Calculated properties

Compound; Symmetry; System; Functional; Remark; Result
chalcopyrite MgSnAs2; I-42d; temperature: 300, grain: 20, mass of: As, mass: 121.8; Boltzmann equation in r²SCAN+rVV10, with As's mass set to 121.8; -; "relative coherence contribution to the lattice thermal conductivity at 300 K (BTE, r2SCAN, one element's mass changed) 0.80 %; Γ_4ph/Γ_total of heat-carrying phonons at 300 K (r2SCAN, BTE, mass of one element changed) 12.9 %; mean free path above which phonons carry half of the heat at 300 K (Boltzmann transport equation, r²SCAN, altered mass for one element) 386.6 nm; r2SCAN phonon thermal conductivity in the a direction at 300 K from Boltzmann transport theory with one element's mass artificially altered 13.35 W m-1 K-1; r2SCAN lattice thermal conductivity κ_lat in the b direction at 300 K from the Boltzmann transport equation with one element's mass altered 13.35 W m-1 K-1; r²SCAN Boltzmann transport lattice thermal conductivity κ_lat along c at 300 K with an artificial mass for one element 14.36 W m-1 K-1"
InGeSe; R-3m; -; DD-RSH-CAM with spin-orbit coupling; -; calculated bandgap energy 0.98 eV
ordered AuTe0.5S0.5; Cm; -; r²SCAN+D4; -; volume 24.7 Å³/atom
CdInSbTe; R3m; -; strained cells' stresses (r²SCAN+rVV10); -; longitudinal modulus CL as entered in AMSET 68 GPa
ZnAl2GeN4; Pmn21; temperature: 300; DFT (r2SCAN); -; "lattice contribution to the thermal conductivity at 300 K, maximized over direction (Boltzmann equation, r2SCAN functional) 75.56 W m-1 K-1; isotropic average of the lattice thermal conductivity tensor at 300 K without isotopic disorder (phonon Boltzmann equation, r2SCAN meta-GGA) 76.02 W m-1 K-1; four-phonon scattering fraction for heat-carrying modes at 300 K from the Boltzmann transport equation with r2SCAN 2.8 %; phonon MFP at 50% of cumulative κL at 300 K from the Boltzmann transport equation with r2SCAN 593.3 nm; lattice contribution to the thermal conductivity along a at 300 K (Boltzmann transport, r2SCAN functional) 74.37 W m-1 K-1; b-axis κl at T = 300 K obtained by solving the BTE with the r²SCAN functional 63.60 W m-1 K-1"
ZrTi4C5; C2/m; -; Meep, on r²SCAN; -; "polarization extinction ratio (PER) of the wire grid at 365 nm 32.5 dB; wire-grid transmission for the passed polarisation at 365 nm 65 %"
Bi4InTe7; P-3m1; -; r²SCAN+rVV10; -; "ratio of the second-largest to the largest principal plasma energy 1; total solar absorptance of a smooth, flat surface 40 %; visible light transmittance of a film 10 nm thick 8 %; Q_LSP (−ε′/ε″) at 633 nm 0.00; spectral reflectance at 633 nm 58 %; 633 nm reflectivity contrast between light polarizations 4 points"
La3YO6; R-3; -; DFT (r2SCAN); -; calculated Kane parameter Ep for the transition across the lowest direct bandgap 0.04 eV
BiScO4; P2/c; -; HSE06 with spin-orbit coupling where it matters, over all directions; -; me* 0.44 mₑ
Rb2SnP2; Ibam; -; AMSET without the carriers' screening of phonons (r²SCAN's bands fitted to HSE06's, with spin-orbit coupling); -; "AMSET hole drift mobility at T = 300 K 5 cm²/(V s); AMSET power factor S²σ at optimal hole doping at 300 K 1.3 μW/(cm K²); Seebeck coefficient calculated with AMSET at 300 K and a hole concentration of 10¹⁹ cm⁻³ 335 uV/K; p-type zT_max at 300 K for an assumed κ_lat 0.04; AMSET-calculated p-type mobility at 300 K along the axis with the second-highest mobility 5 cm²/(V s); Fröhlich scattering rate for holes in the pristine material at 300 K 260.8 per ps"
AlMoO3; P21/m; -; hybrid DFT (HSE06); -; calculated bandgap energy 2.79 eV
ordered Cd0.25Zn0.75Se; Pmn21; -; hybrid DFT (HSE06); -; ΔEf -0.84 eV atom⁻¹
Cd2SeS; R3m; -; DFT (r2SCAN); -; volume 27.1 Å³/atom
ZrSi2-type hafnium digermanide; -; wavelength: 633, thickness: 10; r²SCAN, for the best-conducting or the mean polarisation; above a zero of ε1 at 0.89 eV that is too damped to count; first plasmon energy Ep (best-conducting or mean polarisation) 18.52 eV
NaH2AsO4·H2O; P212121; -; DFT (r2SCAN); -; net magnetization 0.00 μB per atom
Mo2SbS2; P21/m; -; DFT (r2SCAN); -; "modulus of rigidity (G) 53 GPa; elastic modulus (E) 133 GPa"
Zr2V3Fe; R-3m; -; r²SCAN+DMFT at 600 K with a fixed double counting, paramagnetic, from the conductivity under 0.5 eV; -; plasma energy ħω_p from σ1(ω) below 0.5 eV in dynamical mean-field theory 4.25 eV
rock-salt tin antimonide; -; -; DFT (r2SCAN); -; ΔEf 0.02 eV atom⁻¹
(0001) DyHfB4 surface; P6/mmm; -; DFT (r2SCAN); -; surface formation energy 2.85 J/m2
SiTeS; P-1; temperature: 600, bands: hse06, carriers: holes, doping: 19; perturbation theory (r²SCAN); -; clamped-ion permittivity ε∞ used for AMSET transport calculations 4.9
(210) inverse Heusler Fe2CoAl surface; -; -; DFT (r2SCAN); -; WF 4.28 eV
copper(I) dicyanamide (CuC2N3); Cmcm; -; rev-vdW-DF2; -; net magnetization 0.00 μB per atom
(112) FeGa surface; P4/mmm; -; DFT (r2SCAN); -; WF 4.40 eV
BaSiTeO6; P312; -; HSE06 with spin-orbit coupling where it matters, at 300 K; -; HSE06 electron DOS mass 0.55 mₑ
Cu2ZnSiSe2S2; P1; temperature: 300, bands: hse06, carriers: holes, doping: 19; strained cells' stresses (r²SCAN); -; longitudinal modulus CL as entered in AMSET 125 GPa
Ag3InGa2Se6; I-4; -; hybrid DFT (HSE06); -; calculated smallest direct band-gap energy Eg,dir 1.23 eV
(10-13) AlGeTe3 surface; P-31m; -; r²SCAN+rVV10; -; surface formation energy 0.24 J/m2
YWN3; C2/c; -; G₀W₀@r²SCAN (with r²SCAN's spin-orbit coupling added); -; "calculated G0W0+SOC direct band gap 3.61 eV; calculated G₀W₀+SOC gap difference Eg(direct) − Eg(fundamental) 0.15 eV"
YIrAl; P-62m; -; Meep, on r²SCAN; -; "polarization extinction ratio (PER) of the wire grid at 193 nm 16.8 dB; wire-grid transmission for the passed polarisation at 193 nm 28 %"
Ca4MnO5; C2/m; temperature: 300; Boltzmann equation in the hybrid HSE06; without scattering by spins; "HSE06-BTE ⟨κl⟩ at 300 K 4.56 W m-1 K-1; smallest principal value of the lattice thermal conductivity tensor at 300 K (HSE06) 3.70 W m-1 K-1; maximum-to-minimum directional phonon thermal conductivity ratio at 300 K from HSE06 1.52"
Ca4ZnFe3Si8O24; P2; -; DFT (r2SCAN); -; ΔEf -2.82 eV atom⁻¹
alpha-ThSi2-type lanthanum digermanide; I41/amd; -; DFT (r2SCAN); -; "modulus of rigidity (G) 18 GPa; elastic modulus (E) 49 GPa"